DFT results

Crystal; Symmetry; Theory; Result
Ta₄C₂PS; P-6m2; r²SCAN; V/N 13.6 Å³ per atom
Hf₂MnCo₂; Immm; r²SCAN; calculated energy band gap 0.00 eV
Zr5CN4; R-3m; r²SCAN; "spectral width of the indefinite-permittivity range 0.00 eV; average interband ε₂ between 800 and 2500 nm 9.4"
Ba(IO₃)₂·H₂O; C2/c; r²SCAN; "electric field gradient Vzz at Ba 10.2 ×10²¹ V/m²; η of the EFG at Ba 0.10; magnitude of CQ(Ba) 58.3 MHz; highest pure quadrupole resonance frequency of barium 29.2 MHz; electric field gradient Vzz at H 3.71 ×10²¹ V/m²; η of the EFG at H 0.12"